DFT results

Fm-3m TbAs (100) on Ia-3 Dy2O3 (110) | r2SCAN+rVV10 (remark: this method failed a lab check: work of separation) | work of separation (WoS) 1.11 J/m2
film of Bi (0001) on B-terminated Mo2B (001) | r2SCAN+rVV10 | interfacial cleavage energy 1.12 J/m2 | Wad (capped at 2γ_metal) 0.62 J/m2 | contact angle (CA) 0 ° | interface spacing 1.99 angstrom
Cmcm ZrTe5 (010) on Fm-3m Co2MnSi (111) | r2SCAN+rVV10 | work of separation (WoS) 2.14 J/m2 | closest atomic contact across the interface 2.48 angstrom | work function difference (ZrTe5 minus Co2MnSi) 0.51 eV
P63/mcm Nb5N6 (10-12) on Pnma Ca2GeO4 (100) | r2SCAN+rVV10 (remark: this method failed a lab check: work of separation) | work of separation (WoS) 1.41 J/m2
I4/mcm CuAl2 (110) on Pnnm RuP2 (101) | r2SCAN+rVV10 (remark: this method failed a lab check: work of separation) | work of separation (WoS) 2.84 J/m2
film of CuZn (110) on TaB (111) | r2SCAN+rVV10 | interfacial cleavage energy 3.37 J/m2 | Wad (capped at 2γ_metal) 3.23 J/m2 | contact angle (CA) 0 ° | interface spacing 1.75 angstrom
C2/m Ga2O3 (100) on F-43m GaAs (110) | r2SCAN+rVV10 | interfacial separation energy per unit area 0.34 J/m2 | minimum atom–atom separation across the interface 3.00 angstrom | interface dipole Δ 0.52 eV
C2/c Ta2O5(100) on F-43m BAs(110) | r2SCAN+rVV10 | work of separation (WoS) 1.29 J/m2 | closest atomic contact across the interface 1.47 angstrom | interface dipole Δ -0.48 eV
Fm-3m Al (100) on I-42m Cu2WS4 (001) | r2SCAN+rVV10 (remark: this method failed a lab check: work of separation) | work of separation (WoS) 0.49 J/m2
P42/mnm Ti2N (110) on P-3m1 TiS2 (0001) | r2SCAN+rVV10 (remark: this method failed a lab check: work of separation) | work of separation (WoS) 3.47 J/m2
Cm InGa3N4 (010) [wurtzite (11-20)] on R-3m SrCN2 (01-12) | r2SCAN+rVV10 | work of separation (WoS) 0.97 J/m2 | closest atomic contact across the interface 2.09 angstrom | interface dipole Δ 1.87 eV
Fm-3m Au (111) on Pnma Cd2GeAs4 (001) | r2SCAN+rVV10 (remark: this method failed a lab check: work of separation) | work of separation (WoS) 1.18 J/m2